We ran vdW-DF2 on MgCu₂ Laves phase and found that its longitudinal speed of sound is 4.52 km/s, its transverse speed of sound is 2.23 km/s and its Debye temperature is 296 K. As measured, it has a Debye temperature of 332 K (C15).